First-principles data

Compound & Symmetry & Case & Functional & Calculated least direct gap [eV] & experimental value \\
\hline
cadmium germanium diphosphide chalcopyrite & - & - & HSEsol & 1.77 & band gap = 1.8 eV (77 K, direct, E parallel c, photoluminescence) \\
Ta3N5 & Cmcm & on the r2SCAN structure & HISS & 3.07 & - \\